r2SCAN on HSE06 geometries run on BN (F-43m), C on B's site next to a vacancy of N, charge +1, spin 1/2, about C3v symmetry, nucleus: B with 4 N at 1.55 to 1.58 Å, 2.46 Å from the atom with the most spin, mean of 3 alike finished: C_Q(¹¹B) = 0.43 MHz, Voronoi spin population of the atom = 0.019 electrons